First-principles data

According to DFT-r2SCAN, V₆CrSn (Pm-3) has an electron occupation of the 3d subshell per vanadium atom of 4.0, a V 3d-band center vs. EF (occupied states) of -1.56 eV, an electron occupation of the 3d subshell per chromium atom of 5.0, a Cr 3d-band center vs. EF (occupied states) of -1.99 eV, an electron occupation of the 5s subshell per tin atom of 1.3 and a Sn 5s-band center vs. EF (occupied states) of -8.82 eV.

According to DFT-r2SCAN, TiIrAuZn (P4mm) has an electron occupation of the 3d subshell per titanium atom of 2.9, a Ti 3d-band center vs. EF (occupied states) of -2.58 eV, an electron occupation of the 5d subshell per iridium atom of 8.1, an Ir 5d-band center vs. EF (occupied states) of -3.35 eV, an electron occupation of the 5d subshell per gold atom of 9.7 and an Au 5d-band center vs. EF (occupied states) of -5.17 eV.

At the r2SCAN+rVV10 level, YPuNBr₃ (C2/m) shows an electron occupation of the 2p subshell per nitrogen atom of 4.0, a N 2p-band center vs. VBM (occupied states) of -2.82 eV, an electron occupation of the 4p subshell per bromine atom of 5.3 and a Br 4p-band center vs. VBM (occupied states) of -4.00 eV.

According to DFT-r2SCAN, Ni13Pt2 (P-1) has an electron occupation of the 3d subshell per nickel atom of 8.8, a Ni 3d-band center vs. EF (occupied states) of -2.25 eV, an electron occupation of the 5d subshell per platinum atom of 9.0 and a Pt 5d-band center vs. EF (occupied states) of -4.08 eV.